Computed values

rev-vdW-DF2 gives the surface reaction HCHO* → CH2* + O* on the (111) face of iridium at an initial methylcyclopentadienyl (MeCp) coverage of 1.9 nm⁻² (cell cross-section 1.61 nm^2) (remark: not checked against measurements; an adsorbed state may be short-lived) a reaction energy (each species adsorbed separately) of -0.18 eV.
G0W0@ωB97X-D3(BJ)//ωB97X-D3(BJ) predicts that gaseous Me-amd (name: the neutral radical of the N,N'-dimethylacetamidinato ligand) (remark: not checked against measurements) has a binding energy of occupied level 13 (counted from the highest, with levels of like energy grouped) of 15.9 eV, a binding energy of occupied level 14 (counted from the highest, with levels of like energy grouped) of 15.9 eV, a binding energy of occupied level 15 (counted from the highest, with levels of like energy grouped) of 16.4 eV, a binding energy of occupied level 16 (counted from the highest, with levels of like energy grouped) of 17.3 eV, a binding energy of occupied level 17 (counted from the highest, with levels of like energy grouped) of 21.5 eV and a binding energy of occupied level 18 (counted from the highest, with levels of like energy grouped) of 22.5 eV.
RPBE//rev-vdW-DF2 predicts that the reaction TiCpCl3* → TiCl3* + (Cp)* on Si-terminated C54-TiSi2(111) precovered with 3.3 (Cp) per nm² (cell cross-section 1.82 nm^2) (remark: only an estimate, as no saddle converged) has an energy of the transition state relative to the gas-phase reactant of 3.64 eV.
HSE06 on r²SCAN geometries predicts that an In atom (bonded to 6 O; 3.69 Å from the defect) at an O vacancy holding two H (charge 0; as two H on metals; the missing O was bonded to 2 In and 1 Ga; nearest metals In at 1.8 Å, Ga at 2.0 Å, In at 2.9 Å, Zn at 3.1 Å and In at 3.3 Å) in a-In–Ga–Zn–O with cation ratio In:Ga:Zn = 3:1:1 (remark: such values missed their lab check, which had only other elements; a learned potential made the glass; includes a lasting rearrangement of the glass) has a quadrupole coupling C_Q of ¹¹⁵In of 261 MHz.
rev-vdW-DF2 predicts that the conversion of adsorbed 1,3-cyclohexadiene into cyclo[CH2CHCHCHCHCH]* and H* on Ru(0001) precovered with 2.9 PF3/nm² (1.02 nm² cell, chd: 1,3-cyclohexadiene) has a C-H distance in the transition state (breaking bond) of 1.42 Å, a magnitude of the transition state's imaginary frequency (rigid slab) of 651 cm-1, a net Bader charge on the adsorbate in the transition state of -0.20 e and a zero-point correction to the forward barrier of -0.12 eV.
r²SCAN ΔSCF on r²SCAN+rVV10 geometries predicts that a C atom (bonded to 3 H and N; one of 8 alike) of intact adsorbed Sn(NMe2)4 on dried a-SiO2 with strained, exposed Si atoms and 1.4 free OH groups per nm² (adsorbed at a surface density of 0.69 × 10¹⁴ per cm²) (remark: its lab check passed, but had no case like this; one small patch, and a learned potential made the glass; the surface is metastable, as it has a lower form) has a core-level C 1s binding energy (from the vacuum level of the adsorbate-free surface, calibrated to one measured line) of 291.68 eV.
RPBE on rescaled r²SCAN geometries gives tetragonal Al3 Ru2 [I4/mmm, #139] (remark: not checked against measurements) a bulk ballistic conductance per area at 300 K (along [1-10]) of 0.501 ×10¹⁵ S/m².
DD-r²SCAN gives Li at an interstitial site next to a substitutional Au impurity (Li_i–Au_Si) in Si (overall spin moment 2 μB when the defect charge is 0, 1 μB when it is -1) (remark: the spin is unsure; the carrier changes its orbital on the way; from an extrapolated curve; such barriers missed their lab check, and real ones can be far lower) a classical capture barrier from the configuration-coordinate curves (hole capture at charge -1) of 1.02 eV.